{"formula": "C10H21NO7", "sg": "No. 4", "xc": "r²SCAN+rVV10", "n(C 2p) per atom summed over filled states": 2.7, "centre of gravity of the occupied C 2p states with respect to the top of the valence band [eV]": -4.96, "n(H 1s) per atom summed over filled states": 0.6, "centre of gravity of the occupied H 1s states with respect to the top of the valence band [eV]": -5.24, "n(O 2p) per atom summed over filled states": 4.7, "centre of gravity of the occupied O 2p states with respect to the top of the valence band [eV]": -3.51}
{"formula": "ferroelectric LiNbO3", "sg": "R3c", "xc": "r2SCAN meta-GGA", "n(Nb 4d) per atom summed over filled states": 2.5, "centre of gravity of the occupied Nb 4d states with respect to the top of the valence band [eV]": -3.25, "n(O 2p) per atom summed over filled states": 4.9, "centre of gravity of the occupied O 2p states with respect to the top of the valence band [eV]": -1.82}
{"formula": "MgAl4O7", "sg": "No. 15", "xc": "r2SCAN meta-GGA", "n(Al 3p) per atom summed over filled states": 0.7, "centre of gravity of the occupied Al 3p states with respect to the top of the valence band [eV]": -3.37, "n(O 2p) per atom summed over filled states": 5.3, "centre of gravity of the occupied O 2p states with respect to the top of the valence band [eV]": -2.34}
{"formula": "SrCuAuSn2", "sg": "No. 119", "xc": "r2SCAN meta-GGA", "n(Sn 5p) per atom summed over filled states": 3.3, "occupied Sn 5p band center relative to the Fermi level [eV]": -2.82}